Simulation summary

| compound | functional | remark | ΔV$_{th}$ [V] | thickness increase [angstrom] | per-cation energy referenced to the corresponding crystalline oxide [eV] |
|---|---|---|---|---|---|
| amorphous SiO$_2$/HfO$_2$ interface modified by an oxide layer of 50 at.% Ba and 50 at.% Ga on a cation basis | r2SCAN | a learned potential made the glass | -0.695 | 2.56 | -0.844 |
| amorphous SiO$_2$/HfO$_2$ interface modified by an oxide layer of 75 at.% Al and 25 at.% Sc on a cation basis | r2SCAN | a learned potential made the glass | 0.098 | 1.99 | 0.401 |
| amorphous SiO$_2$/HfO$_2$ interface modified by an oxide layer of 75 at.% Mo and 25 at.% Y on a cation basis | r2SCAN | a learned potential made the glass | -0.345 | 4.02 | -0.195 |
| amorphous SiO2/HfO2 with an oxide layer of 75% Ti and 25% Sc | r2SCAN | a learned potential made the glass | -0.040 | 2.37 | 0.137 |
| amorphous SiO$_2$/HfO$_2$ interface modified by an oxide layer of 75 at.% Ba and 25 at.% P on a cation basis | r2SCAN | a learned potential made the glass | -1.17 | 3.25 | -1.67 |
| amorphous SiO$_2$/HfO$_2$ interface modified by an oxide layer of 75 at.% Ca and 25 at.% Ti on a cation basis | r2SCAN | a learned potential made the glass | -0.563 | 2.12 | -0.543 |
| amorphous SiO$_2$/HfO$_2$ interface modified by an oxide layer of 75 at.% Ta and 25 at.% Mg on a cation basis | r2SCAN | a learned potential made the glass | -0.148 | 2.89 | 0.144 |
| amorphous SiO$_2$/HfO$_2$ interface modified by an oxide layer of 50 at.% Ba and 50 at.% Lu on a cation basis | r2SCAN | a learned potential made the glass | -0.999 | 2.82 | -0.680 |